First-principles data

At the r2SCAN level, As1 S3 Sc4 [I4/mmm] shows a r2SCAN Fermi-surface spread of the superconducting gap Δ_k, including any spin-orbit correction of 77 %, a r2SCAN London penetration depth λ_L in the clean limit, including any SOC correction of 45 nm, a coherence length ξ of the defect-free superconductor from r2SCAN, with any correction for spin-orbit interaction of 372 nm, a r2SCAN λ⟨ω²⟩ with spin-orbit correction where applied of 256 meV² and a logarithmically averaged phonon energy ħω_log of 19.9 meV. According to r2SCAN, Al1 N4 Ti3 [Pm-3m] has a r2SCAN Fermi-surface spread of the superconducting gap Δ_k, including any spin-orbit correction of 96 %, a r2SCAN London penetration depth λ_L in the clean limit, including any SOC correction of 39 nm, a coherence length ξ of the defect-free superconductor from r2SCAN, with any correction for spin-orbit interaction of 52 nm, a r2SCAN λ⟨ω²⟩ with spin-orbit correction where applied of 1119 meV² and a logarithmically averaged phonon energy ħω_log of 30.6 meV. At the r2SCAN level, Br1 S4 Y5 [I4/m] shows a r2SCAN Fermi-surface spread of the superconducting gap Δ_k, including any spin-orbit correction of 58 %, a r2SCAN London penetration depth λ_L in the clean limit, including any SOC correction of 67 nm, a coherence length ξ of the defect-free superconductor from r2SCAN, with any correction for spin-orbit interaction of 55 nm, a r2SCAN λ⟨ω²⟩ with spin-orbit correction where applied of 230 meV² and a r2SCAN logarithmically averaged phonon energy ħω_log, with the spin-orbit coupling correction if any of 12.5 meV. According to r2SCAN, Al2 B2 Ru3 [Cmmm] has a r2SCAN Fermi-surface spread of the superconducting gap Δ_k, including any spin-orbit correction of 117 %, a r2SCAN London penetration depth λ_L in the clean limit, including any SOC correction of 69 nm, a coherence length ξ of the defect-free superconductor from r2SCAN, with any correction for spin-orbit interaction of 31 nm, a r2SCAN λ⟨ω²⟩ with spin-orbit correction where applied of 509 meV², a r2SCAN logarithmically averaged phonon energy ħω_log, with the spin-orbit coupling correction if any of 14.6 meV and a J_d (clean limit) of 69 MA/cm². According to r2SCAN, rocksalt indium monophosphide has a r2SCAN Fermi-surface spread of the superconducting gap Δ_k, including any spin-orbit correction of 65 %, a r2SCAN London penetration depth λ_L in the clean limit, including any SOC correction of 46 nm, a coherence length ξ of the defect-free superconductor from r2SCAN, with any correction for spin-orbit interaction of 37 nm, a r2SCAN λ⟨ω²⟩ with spin-orbit correction where applied of 314 meV² and a logarithmically averaged phonon energy ħω_log of 14.0 meV. According to r2SCAN, N4 Sc1 Zr4 [I4/m] has a r2SCAN Fermi-surface spread of the superconducting gap Δ_k, including any spin-orbit correction of 87 %, a r2SCAN London penetration depth λ_L in the clean limit, including any SOC correction of 62 nm, a coherence length ξ of the defect-free superconductor from r2SCAN, with any correction for spin-orbit interaction of 34 nm, a r2SCAN λ⟨ω²⟩ with spin-orbit correction where applied of 1258 meV² and a r2SCAN logarithmically averaged phonon energy ħω_log, with the spin-orbit coupling correction if any of 34.1 meV. At the r2SCAN level, In1 Rh1 Sc2 [P4/mmm] shows a r2SCAN Fermi-surface spread of the superconducting gap Δ_k, including any spin-orbit correction of 166 %, a r2SCAN London penetration depth λ_L in the clean limit, including any SOC correction of 61 nm, a coherence length ξ of the defect-free superconductor from r2SCAN, with any correction for spin-orbit interaction of 193 nm, a λ × mean-squared phonon energy of 124 meV² and a r2SCAN logarithmically averaged phonon energy ħω_log, with the spin-orbit coupling correction if any of 9.8 meV. At the r2SCAN level, Mg1 N4 Ti3 [Cmmm] shows a r2SCAN Fermi-surface spread of the superconducting gap Δ_k, including any spin-orbit correction of 62 %, a r2SCAN London penetration depth λ_L in the clean limit, including any SOC correction of 49 nm, a coherence length ξ of the defect-free superconductor from r2SCAN, with any correction for spin-orbit interaction of 85 nm, a r2SCAN λ⟨ω²⟩ with spin-orbit correction where applied of 1100 meV² and a logarithmically averaged phonon energy ħω_log of 32.6 meV. According to r2SCAN, AlTi3N2 MAX phase has a r2SCAN Fermi-surface spread of the superconducting gap Δ_k, including any spin-orbit correction of 50 %, a clean-limit London penetration depth of 89 nm, a coherence length ξ of the defect-free superconductor from r2SCAN, with any correction for spin-orbit interaction of 70 nm, a r2SCAN λ⟨ω²⟩ with spin-orbit correction where applied of 1149 meV² and a r2SCAN logarithmically averaged phonon energy ħω_log, with the spin-orbit coupling correction if any of 38.1 meV. At the r2SCAN level, La2 Li3 Ni2 [Cmmm] shows a r2SCAN Fermi-surface spread of the superconducting gap Δ_k, including any spin-orbit correction of 92 %, a r2SCAN London penetration depth λ_L in the clean limit, including any SOC correction of 94 nm, a coherence length ξ of the defect-free superconductor from r2SCAN, with any correction for spin-orbit interaction of 150 nm, a r2SCAN λ⟨ω²⟩ with spin-orbit correction where applied of 107 meV², a r2SCAN logarithmically averaged phonon energy ħω_log, with the spin-orbit coupling correction if any of 8.5 meV and a thermodynamic critical field μ₀H_c(T = 0 K) of 18 mT. According to r2SCAN, Al3 S2 Se2 [C2/m] has a r2SCAN Fermi-surface spread of the superconducting gap Δ_k, including any spin-orbit correction of 104 %, a r2SCAN London penetration depth λ_L in the clean limit, including any SOC correction of 63 nm, a coherence length ξ of the defect-free superconductor from r2SCAN, with any correction for spin-orbit interaction of 1068 nm, a r2SCAN λ⟨ω²⟩ with spin-orbit correction where applied of 227 meV² and a r2SCAN logarithmically averaged phonon energy ħω_log, with the spin-orbit coupling correction if any of 18.3 meV. According to r2SCAN, Ho2 Zn1 [I4/mmm] has a r2SCAN Fermi-surface spread of the superconducting gap Δ_k, including any spin-orbit correction of 50 %, a r2SCAN London penetration depth λ_L in the clean limit, including any SOC correction of 96 nm, a coherence length ξ of the defect-free superconductor from r2SCAN, with any correction for spin-orbit interaction of 30 nm, a λ × mean-squared phonon energy of 89 meV² and a r2SCAN logarithmically averaged phonon energy ħω_log, with the spin-orbit coupling correction if any of 8.3 meV. According to r2SCAN, PdAs3 [Im-3] has a r2SCAN Fermi-surface spread of the superconducting gap Δ_k, including any spin-orbit correction of 52 %, a clean-limit London penetration depth of 77 nm, a coherence length ξ of the defect-free superconductor from r2SCAN, with any correction for spin-orbit interaction of 80 nm, a r2SCAN λ⟨ω²⟩ with spin-orbit correction where applied of 245 meV² and a r2SCAN logarithmically averaged phonon energy ħω_log, with the spin-orbit coupling correction if any of 15.9 meV. At the r2SCAN level, A15 Mo3Ge shows a r2SCAN Fermi-surface spread of the superconducting gap Δ_k, including any spin-orbit correction of 37 %, a r2SCAN London penetration depth λ_L in the clean limit, including any SOC correction of 41 nm, a coherence length ξ of the defect-free superconductor from r2SCAN, with any correction for spin-orbit interaction of 480 nm, a λ × mean-squared phonon energy of 273 meV² and a r2SCAN logarithmically averaged phonon energy ħω_log, with the spin-orbit coupling correction if any of 22.7 meV. At the r2SCAN level, La5 Ru2 [C2/c] shows a r2SCAN Fermi-surface spread of the superconducting gap Δ_k, including any spin-orbit correction of 19 %, a r2SCAN London penetration depth λ_L in the clean limit, including any SOC correction of 137 nm, a coherence length ξ of the defect-free superconductor from r2SCAN, with any correction for spin-orbit interaction of 41 nm, a r2SCAN λ⟨ω²⟩ with spin-orbit correction where applied of 63 meV² and a r2SCAN logarithmically averaged phonon energy ħω_log, with the spin-orbit coupling correction if any of 7.3 meV. According to r2SCAN, Ni6 Pr12 Zn1 [Im-3] has a r2SCAN Fermi-surface spread of the superconducting gap Δ_k, including any spin-orbit correction of 28 %, a r2SCAN London penetration depth λ_L in the clean limit, including any SOC correction of 114 nm, a coherence length ξ of the defect-free superconductor from r2SCAN, with any correction for spin-orbit interaction of 123 nm, a r2SCAN λ⟨ω²⟩ with spin-orbit correction where applied of 59 meV² and a logarithmically averaged phonon energy ħω_log of 7.5 meV. At the r2SCAN level, N2 Y1 Zr1 [R-3m] shows a r2SCAN Fermi-surface spread of the superconducting gap Δ_k, including any spin-orbit correction of 41 %, a r2SCAN London penetration depth λ_L in the clean limit, including any SOC correction of 39 nm, a coherence length ξ of the defect-free superconductor from r2SCAN, with any correction for spin-orbit interaction of 461 nm, a r2SCAN λ⟨ω²⟩ with spin-orbit correction where applied of 909 meV² and a r2SCAN logarithmically averaged phonon energy ħω_log, with the spin-orbit coupling correction if any of 37.5 meV. According to r2SCAN, C4 Nb1 Zr3 [R-3m] has a r2SCAN Fermi-surface spread of the superconducting gap Δ_k, including any spin-orbit correction of 30 %, a r2SCAN London penetration depth λ_L in the clean limit, including any SOC correction of 59 nm, a coherence length ξ of the defect-free superconductor from r2SCAN, with any correction for spin-orbit interaction of 98 nm, a r2SCAN λ⟨ω²⟩ with spin-orbit correction where applied of 1135 meV² and a logarithmically averaged phonon energy ħω_log of 30.6 meV. At the r2SCAN level, N3 Y1 Zr2 [I4/mmm] shows a r2SCAN Fermi-surface spread of the superconducting gap Δ_k, including any spin-orbit correction of 38 %, a r2SCAN London penetration depth λ_L in the clean limit, including any SOC correction of 41 nm, a coherence length ξ of the defect-free superconductor from r2SCAN, with any correction for spin-orbit interaction of 85 nm, a r2SCAN λ⟨ω²⟩ with spin-orbit correction where applied of 961 meV² and a logarithmically averaged phonon energy ħω_log of 29.0 meV. According to r2SCAN, La1 Zn5 [P6/mmm] has a r2SCAN Fermi-surface spread of the superconducting gap Δ_k, including any spin-orbit correction of 85 %, a r2SCAN London penetration depth λ_L in the clean limit, including any SOC correction of 57 nm, a coherence length ξ of the defect-free superconductor from r2SCAN, with any correction for spin-orbit interaction of 407 nm, a λ × mean-squared phonon energy of 89.2 meV² and a r2SCAN logarithmically averaged phonon energy ħω_log, with the spin-orbit coupling correction if any of 10.1 meV. At the r2SCAN level, N3 Y2 Zr1 [P-3m1] shows a r2SCAN Fermi-surface spread of the superconducting gap Δ_k, including any spin-orbit correction of 45 %, a r2SCAN London penetration depth λ_L in the clean limit, including any SOC correction of 50 nm, a coherence length ξ of the defect-free superconductor from r2SCAN, with any correction for spin-orbit interaction of 824 nm, a r2SCAN λ⟨ω²⟩ with spin-orbit correction where applied of 772 meV² and a r2SCAN logarithmically averaged phonon energy ħω_log, with the spin-orbit coupling correction if any of 36.2 meV. According to r2SCAN, C4 Ga1 Ti3 [Pm-3m] has a r2SCAN Fermi-surface spread of the superconducting gap Δ_k, including any spin-orbit correction of 112 %, a r2SCAN London penetration depth λ_L in the clean limit, including any SOC correction of 47 nm, a coherence length ξ of the defect-free superconductor from r2SCAN, with any correction for spin-orbit interaction of 870 nm, a r2SCAN λ⟨ω²⟩ with spin-orbit correction where applied of 724 meV², a r2SCAN logarithmically averaged phonon energy ħω_log, with the spin-orbit coupling correction if any of 31.6 meV and a thermodynamic critical field μ₀H_c(T = 0 K) of 6 mT. According to r2SCAN, rhodium monogermanide (RhGe) [Pnma] has a r2SCAN Fermi-surface spread of the superconducting gap Δ_k, including any spin-orbit correction of 69 %, a r2SCAN London penetration depth λ_L in the clean limit, including any SOC correction of 60 nm, a coherence length ξ of the defect-free superconductor from r2SCAN, with any correction for spin-orbit interaction of 190 nm, a r2SCAN λ⟨ω²⟩ with spin-orbit correction where applied of 150 meV² and a r2SCAN logarithmically averaged phonon energy ħω_log, with the spin-orbit coupling correction if any of 11.1 meV. At the r2SCAN level, Ge2 Sc2 Tc1 [P4/mbm] shows a r2SCAN Fermi-surface spread of the superconducting gap Δ_k, including any spin-orbit correction of 100 %, a r2SCAN London penetration depth λ_L in the clean limit, including any SOC correction of 82 nm, a coherence length ξ of the defect-free superconductor from r2SCAN, with any correction for spin-orbit interaction of 147 nm, a r2SCAN λ⟨ω²⟩ with spin-orbit correction where applied of 198 meV² and a logarithmically averaged phonon energy ħω_log of 10.7 meV.